Pt2Ga2O7 (space group C2/m), temperature: 300 by DFT-HSE06 => 4ph share of the total scattering rate of heat-carrying phonons at 300 K (HSE06 phonon BTE) 4.8 %, phonon mean free path at 50% cumulative lattice thermal conductivity at 300 K (BTE, HSE06) 87.6 nm
Ag2MgGeTe4 (space group I-42m), temperature: 600, bands: hse06, carriers: electrons, doping: 19 by strained cells' levels (r2SCAN, without spin-orbit coupling) => deformation potential constant E_1 for electrons 3.7 eV
potassium actinium sulfide KAcS2 (space group I41/amd, #141) by r2SCAN+rVV10 => formation energy per atom -2.15 eV atom⁻¹
AlSiSe (space group R-3m, #166) by r2SCAN+rVV10 => average volume per atom 23.4 A^3/atom
BeAg2GeTe4 (space group I-42m, #121) by DFT-r2SCAN => computed bandgap energy 0.00 eV
scandium cobalt telluride Sc6CoTe2 (space group P-62m, #189) by DFT (LDA) => ρ 5.38 g/cm3, energy above the convex hull of competing phases -22 meV per atom, N(E_F) 1.32 per eV per atom
AlZn2BiAg2Te2O12 (space group I41/acd, #142), (100) slab by DFT-r2SCAN (remark: may be polar) => surface energy 1.03 J/m²
Ti5SiSb2 (space group I4/mcm, #140), (100) slab by DFT-r2SCAN => workfunction 4.21 eV
Cd4SeS3 (space group Pmn21, #31) by DFT-r2SCAN => maximum directional lattice thermal conductivity at 300 K from the Boltzmann transport equation with r2SCAN 8.37 W/mK, bulk-normalised phonon thermal conductivity κ_ph/κ_ph,bulk at grain size d = 50 nm and T = 300 K (r2SCAN) 29 %
SnCdCuCs4As (space group Pmma, #51) by DFT-r2SCAN => ρ 4.54 g/cm3, energy above the convex hull of competing phases 35 meV per atom, atomization energy per atom 2.06 eV atom⁻¹
BiSeCl (space group Pnma, #62) by r2SCAN+rVV10 => ρ 6.42 g/cm3, energy above the convex hull of competing phases 8 meV per atom, atomization energy per atom 3.00 eV atom⁻¹
Ca3Mg2O2N2 (space group R-3m) by DFT-HSE06 => formation energy per atom -1.78 eV atom⁻¹
Mg5SiSb (space group P4/mmm), (102) surface by DFT-r2SCAN (remark: perhaps lowered by a distortion) => surface energy 0.33 J/m²
copper nickel oxide CuNi3O7 (space group P-1, #2) by DFT-r2SCAN => bulk elastic modulus 131 GPa
gold tin sulfide Au2SnS2 (space group P21/c, #14), (10-1) slab by DFT-r2SCAN => E_vac − E_VBM 5.25 eV
yttrium scandium selenide Y3Sc4Se8 (space group R-3m, #166) by DFT-r2SCAN => minimum plasma frequency over polarization directions 3.93 eV, second-highest principal plasma energy divided by the highest 1, solar absorptivity of a planar surface 52 %, light transmittance τ_v of a layer of thickness 10 nm under daylight illumination 85 %, plasmonic quality factor −ε_1/ε_2 at 633 nm 0.06, spectral reflectance at 633 nm 22 %